DFT results

Task: estimate the rev-vdW-DF2 result for the reaction RhCl3* + Zn* → RhCl2* + ZnCl* on Rh(111).
Answer: stretched Rh-Cl bond length in the TS geometry (bond breaking) 2.95 angstrom, Cl-Zn bond length in the transition state (forming bond) 2.92 angstrom, abs(ν_imag) at the TS, rigid slab 70 cm⁻¹, transition-state net Bader charge of the adsorbate -0.50 e and ZPE correction to the forward barrier -0.01 eV

Task: estimate the rev-vdW-DF2 result for the RhCl(CO)2* → Rh(CO)2* + Cl* step on the Si-terminated RhSi(011) slab (MnP prototype, axes b < a < c) (remark: it probably has a faster way to split).
Answer: stretched Rh-Cl bond length in the TS geometry (bond breaking) 3.19 angstrom, abs(ν_imag) at the TS, rigid slab 32 cm⁻¹, transition-state net Bader charge of the adsorbate -1.21 e and ZPE correction to the forward barrier -0.01 eV